Computed values

| compound | functional | remark | bond dissociation enthalpy at 298 K [kJ/mol] |
|---|---|---|---|
| gas-phase reaction Sb(vinyl)Cl2 → SbCl2 + vinyl | ωB97M(2)//PBE0-D3(BJ) | not checked against measurements | 283.0 |